Calculated properties

h-BN-like GaN with 33.3% In substitution on the cation sublattice, layers constrained to be planar, σ = 0, single SQS configuration, Ga₃₂In₁₆N₄₈; PBEsol (remark: not checked against measurements); cell length a: 3.441 Å; c-axis lattice constant: 4.847 Å
surface reaction HCOOH(ads) + Cl(ads) → HCOO(ads) + HCl(ads) on Mo(110) bearing 8.0 preadsorbed Cl per nm², 1.12 nm² of surface per periodic cell; harmonic transition-state theory on RPBE//rev-vdW-DF2 (remark: the layer rearranges into a higher form than its reference, and a lower one may exist; the barrier may be far too high, as the path may not begin at the reactant's lowest pose; may be too fast, as any rise to the separated fragments isn't counted); log10 of the forward rate constant in s⁻¹ at 200 °C, per site at unit coverages: 8.5; log10 of the forward rate constant in s⁻¹ at 300 °C, per site at unit coverages: 9.6; log10 of the forward rate constant in s⁻¹ at 400 °C, per site at unit coverages: 10.3